## Mg4CuZn [I422], (100) surface, 9.8 Å film
HSE12s results
remark: doubtful
density of states within about 0.2 eV of the Fermi level: 0.433 states/eV per atom

## U2CoPtSn [Pmc21]
PBEsol results
formation energy: -0.3 eV per atom

## Mg3Cd3STe5 [P3m1, No. 156], neutral Cd self-interstitial (Cd_i), 48-site supercell
r2SCAN-L results
calculated widest gap near the Fermi level: 0.498 eV
calculated gap between filled and empty levels: 0.498 eV

## Ge5S2Se2Te(010) surface [Cm, No. 8], t_film = 3.9 Å
PBEsol results
surface energy: 0.2 J/m²

## Ni8SnAs2(001) surface [P-1, No. 2], t_film = 6.0 Å
r²SCAN results
mean distance to the nearest neighbour: 2.339 Å
distance between the film's outermost nuclei: 4.214 Å
shortest distance between two atoms: 2.287 Å

## Cs3Rb2CuBiSb [R3m]
BLYP results
bulk modulus: 12 GPa

## PtPd3Au2 [P4/mmm, No. 123], neutral Pd-on-Au antisite defect (Pd_Au), 24-site supercell
HSE12s results
density of states within about 0.4 eV of the Fermi level: 0.795 states/eV per atom

## LiGaS2 [I-42d, No. 122]
MGGAC results
median energy of the optical transitions: 7.786 eV

## SrCa5Ga4P8 [C2, No. 5]
LDA results
remark: doubtful: it includes the strain energy of another functional's geometry
formation energy: -0.9 eV per atom

## Cr8N [P42/mnm, No. 136]
OFR2 results
remark: doubtful: it includes the strain energy of another functional's geometry
formation energy: -0.1 eV per atom

## LaMnOTe2 [C2/m, No. 12], I at the Te position (I_Te) (3-fold site), 1 of 12 replaced
PBEsol results
remark: not the ground state; doubtful: the average over energy may be far from the value at the Fermi level itself, and can even change the other way
spin polarisation near the Fermi level: 2.80 %

## Ga3AlAs4(11-20) surface [P3m1, No. 156], t_film = 10.0 Å
PBE0@PBE results
calculated smallest direct gap: 2.739 eV
lab value: Ga0.75Al0.25As (alloy, F-43m): band gap = 1.81 eV (film, 300 K, direct, reflectivity)